Simulation summary

BaSi₆N₈ (space group Imm2, No. 44); PBE (remark: doubtful: it includes the strain energy of another functional's geometry); formation energy: -1.04 eV/atom
Mg₄PI₅ (space group P6̄2m, No. 189); PET-OMAD-S (machine-learned potential); formation energy: -0.93 eV/atom
AuGaS2 (space group P3m1); r2SCAN+D3(BJ); formation energy: -0.17 eV/atom
PtSeTe (space group P3m1, No. 156); LDA; formation energy: -0.42 eV/atom
intermetallic NbMn (space group R3̄m, No. 166); PBE; formation energy: 0.28 eV/atom
TeSiO₄ (space group Cmmm, No. 65); r2SCAN+rVV10 (remark: doubtful: it includes the strain energy of another functional's geometry); formation energy: -1.68 eV/atom
TaNb₂ReS₈ (tantalum niobium rhenium sulfide) (space group P2/m, No. 10); optB88-vdW; formation energy: -1.06 eV/atom
Li₆SbAsO₈ (space group P2, No. 3); PBEsol; formation energy: -1.93 eV/atom
intermetallic MnFeCo₂ (space group P4/mmm, No. 123); PBE; formation energy: -0.06 eV/atom
NaBiSeTe (space group R3m, No. 160); PBE; formation energy: -0.64 eV/atom
LuCoB₄ (lutetium cobalt boride) (space group Pbam, No. 55); PBE; formation energy: -0.63 eV/atom
HfSi2Ge3 (space group Cm); r²SCAN; formation energy: 0.15 eV/atom